Simulation summary

Compound & Space group & System & Theory & Remark & Result \\
\hline
the gas-phase abstraction Ru(Me-amd)2(CO)2 + H → Ru(CH3NC(CH3)NCH2)(Me-amd)(CO)2 + H2 & - & Me-amd: N,N'-dimethylacetamidinate & PW6B95-D3(BJ)//ωB97X-D3(BJ) & the same calculation in ωB97M-V missed its lab check on transition metals' reaction enthalpies & reaction enthalpy at 298 K -86.3 kJ/mol \\
Si replacing Al at the coincidence heterointerface of RuAl(110) and the Ti-terminated (111) face of TiN & - & one impurity atom per 1.64 nm², near-coincidence match of 13:21 surface cells, in-plane rotation 11.3°, misfit accommodated by straining TiN 1.7% and -1.2% & DFT-r2SCAN & not checked against measurements; an idealized interface, with no sites tried inside the TiN; the conductor would break within itself first & free-surface segregation energy from a substitutional site in bulk RuAl (negative if bound) (solute on the RuAl fracture surface) -0.10 eV \\
reaction ZrOBr(g) + e⁻ → ZrO⁺(g) + Br⁻(g) + e⁻ & - & - & B2GP-PLYP-D3(BJ)//ωB97X-D3(BJ) & not checked against measurements & thermochemical threshold energy at 0 K 7.77 eV \\
α-alumina & R$\bar{3}$c & germanium-on-aluminum substitution, q = -3, Ge relaxed off-site, no electron–phonon scattering, defect density 1e20 cm⁻³, isotropic average & r2SCAN + T-matrix and Boltzmann transport & this method missed its lab check on dopants that give free carriers; the defect's scattering is probably a little low; may not be converged in the phonon mesh & lattice thermal conductivity at 300 K (with only the defect's force-constant change) 23.9 W/(m K) \\
polar orthorhombic ZrO$_{2}$ (space group 29) with cation-site Y at 6.25% and compensating O vacancies on 1.56% of the O sublattice & - & (001) film, -1% biaxial strain, Zr$_{30}$Y$_{2}$O$_{63}$ SQS cell, homogeneous polarization switching with polar and spacer layers interchanged & HSE06 on r2SCAN+rVV10 geometries & - & calculated band gap (at the transition state) 5.11 eV \\
Au/arsenene (adatom on a free-standing β-phase monolayer) & - & - & DFT-HSE06 & - & most stable charge with Fermi level in mid gap 0.00 e; highest stable charge 1 e; lowest stable charge -1 e \\
bcc-Mo Σ19 (116)[1$\bar{1}$0] symmetric tilt grain boundary containing Cl & - & interstitial, 3.27 solute atoms/nm² & DFT-r2SCAN & the solute changed the boundary's structure & shortest Cl-Mo distance 2.34 Å; Bader charge of the Cl solute -0.95 e; expansion normal to the boundary, relative to the clean one 0.36 Å \\
amorphous oxide of In and Zn in the atomic ratio 1:1 & - & O atom (neighbours Zn at 1.98 Å (which has 4 O), Zn at 2.02 Å (4 O), Zn at 2.13 Å (4 O), In at 2.15 Å (6 O); 2.47 Å from the defect) at interstitial H (charge 0; as H on metal; nearest metals Zn at 1.7 Å, In at 2.1 Å, Zn at 2.4 Å, Zn at 2.9 Å and In at 3.0 Å) & HSE06 on r2SCAN geometries & a learned potential made the glass; the structure isn't a minimum in HSE06; this form is never the stable one in HSE06 & net s spin on the atom (in its PAW sphere) 0.004 electrons; net p spin on the atom (in its PAW sphere) 0.103 electrons \\
zinc-blende-type ZnO alloyed with Mg at a cation fraction of 66.7% & - & relaxed lattice parameters and positions (zero stress), one Mg$_{32}$Zn$_{16}$O$_{48}$ SQS, no configurational averaging & HSE06 on r2SCAN+rVV10 geometries & this method missed its lab check & calculated band gap (counting any defect levels) 4.03 eV \\
gaseous TiF2(NMe2) & - & name: (dimethylamido)difluorotitanium & binary-encounter-Bethe (BEB) theory on Hartree-Fock orbitals with an ωB97M-V threshold & not checked against measurements; Hartree-Fock's electronic state may differ from DFT's & peak total electron-impact ionization cross section 12.1 Å²; electron energy at the peak of the ionization cross section 92 eV \\
the gas-phase protolysis Ru(C2H5)Cp(CO)2 + HCOOH → Ru(HCOO)Cp(CO)2 + C2H6 & - & - & PBE0-D3(BJ) on a saddle from the learned potential OrbMol-v2 & not checked against measurements; DFT didn't confirm this saddle & transition-state electronic energy relative to the separated reactants (singlet path, step 2 of 2) 114.5 kJ/mol \\
orthorhombic Hf0.5Zr0.5O2 between W(001) electrodes & - & O atom (bonded to 2 Zr at 2.11 to 2.25 Å and 2 Hf at 2.21 to 2.34 Å; 4.3 Å into the orthorhombic Hf0.5Zr0.5O2 from the electrode's outer plane that the polarization points away from) in a stack & r2SCAN ΔSCF & atoms' shifts narrowly missed their lab check; one small model of the interface; the oxide's binding energies are probably too high & core-level O 1s binding energy (from the Fermi level, calibrated to one measured line) 531.16 eV \\
h-BN-like GaN with 8.33% B substitution on the cation sublattice, layers constrained to be planar & - & epitaxial constraint: wurtzite-phase (0001), biaxial strain +3%, single quasirandom configuration, Ga$_{44}$B$_{4}$N$_{48}$ & HSE06 on r2SCAN+rVV10 geometries & this method missed its lab check & calculated band gap (counting any defect levels) 3.15 eV \\
(1,5-cyclooctadiene)(ethylcyclopentadienyl)iridium adsorbed on α-cristobalite SiO2(101) with 4.9 single silanols per nm² & - & 0.61 intact molecules per nm² & r2SCAN+rVV10 & - & shortest nonbonded distance from adsorbate Ir to surface H 2.48 Å; largest change in Ir-C bond length on adsorption 0.043 Å \\
the gas-phase dissociative ionization e⁻ + ZnEt2(OMe2) → ZnEt2⁺ + Me2O + 2 e⁻ & - & - & PBE0-D3(BJ)//ωB97X-D3(BJ) & not checked against measurements & thermochemical threshold energy at 0 K 8.16 eV \\
amorphous oxide of Ga and Zn in the atomic ratio 1:1 & - & Ga atom (neighbours O at 1.82, 1.83, 1.86 and 1.90 Å; nearest metal Ga at 3.10 Å; 4.42 Å from the defect) at an O vacancy holding one H (charge 0; as H on metal; the missing O was bonded to 2 Ga and 1 Zn; nearest metals Ga at 1.6 Å, Ga at 1.9 Å, Zn at 2.5 Å, Zn at 3.0 Å and Zn at 3.3 Å) & DFT-r2SCAN & not checked against measurements; a learned potential made the glass; this method's Ga and In couplings were 30 to 70% too small in two measured radicals; the isotropic part lacks core polarization; this form is never the stable one in HSE06 & isotropic ⁶⁹Ga hyperfine coupling 23.9 MHz; principal ⁶⁹Ga hyperfine value (smallest in size) 22.5 MHz; principal ⁶⁹Ga hyperfine value (middle in size) 22.9 MHz; principal ⁶⁹Ga hyperfine value (largest in size) 26.5 MHz \\
Ca-doped monoclinic HfO$_{2}$ (P21/c) with Ca on 3.12% of cation sites and charge-compensating vacancies on 1.56% of O sites & - & ε$_{xx}$ = ε$_{yy}$ = +2% referred to the polar phase's (001) plane, this phase's own lowest-energy orientation, one SQS realization, Hf$_{31}$CaO$_{63}$ & r2SCAN+rVV10 & - & effective coordination number of Ca 5.9; mean bond length of Ca 2.262 Å; effective coordination number of Hf 6.6; mean bond length of Hf 2.121 Å; effective coordination number of O 3.4; mean bond length of O 2.126 Å \\
CF$_{3}$COOH* on diamond(100)-2×1 with singly H-terminated dimer atoms & - & 0.99 intact molecules per nm² & r2SCAN+rVV10 & - & deformation energy of the surface 0.00 eV; deformation energy of the adsorbate 0.01 eV; interaction energy of the deformed adsorbate and surface -0.37 eV; nonlocal dispersion term of the adsorption energy -0.26 eV \\
Cl on S's site with added H near the interface of amorphous HfO2 on monolayer MoS2 & - & 1.3 Å inside the MoS$_{2}$ monolayer, measured from interface 1 & HSE06+D3(BJ) & one site in one model & net spin moment (charge state 0) 2 μB; largest Hirshfeld spin of one atom, on Mo (charge state 0) 0.76 μB \\
the reaction CH2CCH2* → CH2C* + CH2* on Si-terminated IrSi(011) (axes b < a < c) & - & - & r2SCAN+rVV10//rev-vdW-DF2 & not checked against measurements & reaction energy (each species adsorbed separately) 0.49 eV \\
gas-phase reaction GeMe3(CF3) → GeMe2(CF3) + Me & - & - & a collision-limit estimate on PBE0-D3(BJ) & not checked against measurements & log10 of an upper bound on the high-pressure rate constant in s⁻¹ (200 °C) -17.7; log10 of an upper bound on the high-pressure rate constant in s⁻¹ (300 °C) -11.4; log10 of an upper bound on the high-pressure rate constant in s⁻¹ (400 °C) -6.9 \\
polar Pca2₁ Hf$_{0.5}$Zr$_{0.5}$O$_{2}$ with cation-site fractions of 12.5% Gd and 12.5% Nb & - & zero external stress, one Hf$_{12}$Zr$_{12}$Gd$_{4}$Nb$_{4}$O$_{64}$ SQS supercell, one domain, index 1 for the long axis and 3 for the polar axis, pointing along P relative to fluorite & DFT-PBEsol & not checked against measurements & piezoelectric constant d33,f of a clamped film (along c) -5.46 pm/V \\
otherwise clean silicon (001)-(2×1) surface & - & reaction CH2CH(CH3)2* → H* + CH2C(CH3)2(g) (β-hydride elimination; the group's β H atom goes to a surface Si atom that is two bonds from its site) at the two atoms of one dimer (Si-CH2CH(CH3)2 and Si-H), 2.36 nm² surface cell & r2SCAN+rVV10 & a state with two lone dangling bonds may have a lower, spin-polarized form & length of the new H-Si bond in the product 1.49 Å \\
aqueous Y-O scission with OH⁻ as the etching species (Y(OH)$_{2}$(H$_{2}$O)-OY(OH)$_{2}$(H$_{2}$O) cluster for Y$_{2}$O$_{3}$) & - & hydrolysis in 1 M etchant with 3 extra explicit solvent waters & PBE0-D3(BJ)/SMD//B3LYP-D4 & this method missed its lab check; the metal has fewer neighbors than in many solids, so may react far more easily than its film; the metal may hold too few waters; ωB97M-V's barriers on metals are below measured ones; forms with a further bridge, which can be much lower, were left out & Gibbs energy barrier at 25 °C (largest rise from the reactants or any minimum reached first) 26.4 kJ/mol; log10 of the Eyring rate per bond in s⁻¹ (25 °C, 1 mol/L of etchant) 8.2 \\